First-principles data

transition-state theory on RPBE with r2SCAN+rVV10's prefactor run on isolated Au adatom on Cu(110) under 3% biaxial compressive strain (remark: not checked against measurements; the prefactor is assumed, and may be tenfold off) finished: adatom-surface atom exchange rate per path at 25 °C = 9.6e+07 s⁻¹, adatom-surface atom exchange rate per path at 100 °C = 6.8e+08 s⁻¹, adatom-surface atom exchange rate per path at 250 °C = 6.2e+09 s⁻¹, adatom-surface atom exchange rate per path at 400 °C = 2.1e+10 s⁻¹